Calculated properties

Formula  Symmetry  Theory  Remark  Result
As₈Ga₇In  F4̄3m  r2SCAN with spin–orbit coupling  The undoped crystal's own electrons and holes change the coefficient by 10 μV/K or more up to 10¹⁸ per cm³ at 900 K, and the second set's often at heavier doping and lower temperature too. Those values hang on the gap, and on giving electrons and holes the same relaxation time. r2SCAN usually makes a gap too narrow. HSE06 gives these bands a gap of 1.00 eV  S (undoped, 600 K) -359 μV/K; S (undoped, 900 K) -227 μV/K
Sb2SeS2  Pnma  r2SCAN with spin–orbit coupling  The undoped crystal's own electrons and holes change the coefficient by 10 μV/K or more up to 10¹⁸ per cm³ at 600 K and up to 10¹⁹ at 900 K, and the second set's often at heavier doping and lower temperature too. Those values, of which some even have their sign reversed, hang on the gap, and on giving electrons and holes the same relaxation time. r2SCAN usually makes a gap too narrow. HSE06 gives these bands a gap of 0.73 eV  intrinsic c-axis thermopower at 300 K 442 μV/K; intrinsic c-axis thermopower at 600 K 200 μV/K; intrinsic c-axis thermopower at 900 K 90 μV/K